{"compound": "monoclinic LaPdAlGaGe", "space_group": "C2", "method": "mBEEF", "remark": "doubtful: it includes the strain energy of another functional's geometry", "enthalpy of mixing ΔH_mix from the Imm2 end members LaPdGa₂Ge and LaPdAl₂Ge [meV/atom]": 23.08}